CaVRhO4 (P2_1/c), configurationally random alloy by r2SCAN+U → enthalpy of formation -2.27 eV/atom
Ti0.75V2.25B4 (Immm), configurationally random alloy by r2SCAN → enthalpy of formation -0.91 eV/atom
CrFeP (Pnma) by r2SCAN → enthalpy of formation -0.51 eV/atom
titanium tantalum sulfide (Ti2TaS6) (P-31m) by r2SCAN+rVV10 → enthalpy of formation -1.42 eV/atom